First-principles data

With PET-OMat-S (machine-learned potential), we obtain for GaVSe4 [P1] a transverse speed of sound in a polycrystal of 1.953 km/s and an elastic Debye temperature of 233.3 K.

In the lab, Xe (fcc, Fm-3m) at ambient pressure shows a band gap of 9.3 eV. With HSE06+D3, we obtain for Xe [Fm-3m] (under 4.5 GPa) a calculated smallest direct gap of 7.734 eV and a hole mass (harmonic mean over directions) of 0.778 m_e.

With DFT-PBEsol, we obtain for Fe4TiSi3 [P4/mmm] (biaxial ε∥ = -1%, (001) plane) a volume of 10.5 Å³ per atom.

Calculations on Ag12Al5Zn [P-62m] with DFT-r2SCAN yield a density of 8.419 g/cm³, a mean distance to the nearest neighbour of 2.744 Å and a mean distance from the Zn site to its 11 nearest neighbours of 2.782 Å.

Calculations on CuInSn2O6 [R3] (under uniaxial strain of -1% in the [11-20] direction) with DFT-PBEsol yield an energy relative to the unstrained cell of 0.774 meV/atom and a uniaxial stress, positive in tension of -1.791 GPa.

With MEAM (force field), we obtain for CoNi5 [C2/m] (biaxial ε∥ = +1%, (001) plane) a volume of 11.1 Å³ per atom.

With DFT-r2SCAN, we obtain for Pt3AgCu2Al2 [Pmmm] a volume of 14.1 Å³ per atom.

With rVV10, we obtain for C22H18N4O6S2 [P21/c] (under uniaxial strain of +1.5% in the [100] direction) a calculated band gap of 1.35 eV.

Calculations on IrRh6In [P4/mmm] with DFT-r2SCAN yield a shear modulus (Hill average) of 128.9 GPa, a Young's modulus (Hill average) of 330.2 GPa, an elastic constant C11 of 399.5 GPa, an elastic constant C12 of 186.3 GPa, an elastic constant C13 of 182.0 GPa and an elastic constant C33 of 367.0 GPa.

Calculations on C4H6N2S2Sn [Pmmn] (under 3 GPa) with r2SCAN+rVV10+SOC (remark: doubtful) yield a hole mass (harmonic mean over directions) of 2.357 m_e.

With DFT-HSE06, we obtain for Mg6O5Se [C2/m] a calculated smallest direct gap of 4.214 eV, a shear modulus (Hill average) of 69.38 GPa, a Young's modulus (Hill average) of 176.0 GPa, a Poisson's ratio (Hill average) of 0.268, a longitudinal speed of sound in a polycrystal of 7.611 km/s and a transverse speed of sound in a polycrystal of 4.283 km/s.

With DFT-PBEsol, we obtain for Os3Ge [Pm-3m] a calculated band gap of 0.00 eV.

With SevenNet-0 (machine-learned potential), we obtain for MgGeF6 [P-31c] a volume of 12.1 Å³ per atom.

In the lab, PbTiO3 (tetragonal perovskite, P4mm) shows a bulk modulus of 85.7 GPa (X-ray diffraction). With DFT-r2SCAN, we obtain for PbTiO3 [P21/m] a bulk modulus of 54 GPa.

Calculations on TiPt2Al [P4/mmm] with vdW-DF3-opt2 yield a density of states within about 0.2 eV of the Fermi level of 0.732 states/eV per atom and a mean Fermi velocity of 3.514 10⁵ m/s.

With DFT-PBEsol, we obtain for Eu2CuH6 [P-3m1] a density of states within about 0.2 eV of the Fermi level of 0.884 states/eV per atom, a spin polarisation near the Fermi level of 86.55 %, a shear modulus (Hill average) of 47.04 GPa, a Young's modulus (Hill average) of 116.2 GPa, an elastic constant C11 of 138.5 GPa and an elastic constant C12 of 53.10 GPa.